Simulation summary

According to PBEsol on r2SCAN geometries, the mean line of the regular N atoms inside the electrode in a stack of TiN(001)/a-Al2O3/TiN(001) MIM structure with 5.2 added oxygen atoms per nm² (remark: one small model of the interface; the stack has a lower, rebuilt form) has a standard deviation over atoms of the initial-state N 1s shift of 0.02 eV.